DFT results

Calculations on triclinic C₆H₁₅Cl₂N (space group P-1) with r2SCAN+rVV10 shifted to the HSE06 gap yield a refractive index at long wavelengths of 1.60, an electronic permittivity of 2.56, a refractive index at 589 nm of 1.61, a birefringence at long wavelengths of 0.051, a birefringence at 589 nm of 0.054 and a Abbe number of 61. Calculations on monoclinic Sn₂Cs₂Sb₂Te (space group C2/m) with HSE06 yield a theoretical band gap with spin-orbit coupling of 0.00 eV. Calculations on Ti4Fe5Al (space group P4/mmm) with r2SCAN yield a formation energy of -0.23 eV per atom. Calculations on FrLi2As (space group Pmmn) with r2SCAN+rVV10 yield an electrons per atom (filled shells, As 4s) of 1.7, a band centre from the valence band top (filled shells, As 4s) of -9.24 eV, an electrons per atom (filled shells, As 4p) of 4.9 and a band centre from the valence band top (filled shells, As 4p) of -1.10 eV. With r2SCAN+SOC, we obtain for layered RhLiO₂ (space group R-3m) a valence spin splitting of 0.00 meV, a valence spin splitting coefficient α of 0.00 eV Å, a conduction spin splitting of 0.00 meV and a conduction spin splitting coefficient α of 0.00 eV Å. With r2SCAN, we obtain for orthorhombic ZrY₂Se₅ (space group Pnma) a formation energy of -1.92 eV per atom. Calculations on monoclinic IrMgAc₂O₆ (space group P2₁/c) with r2SCAN yield a theoretical band gap of 0.00 eV. Calculations on Na3CeSb2S6 (space group C2/m) with r2SCAN yield an electron effective mass of 1.80 electron masses.